Calculated properties

At the HISS level, W5CrN6 (P3m1) shows a largest spin moment on one atom of 2.159 μB.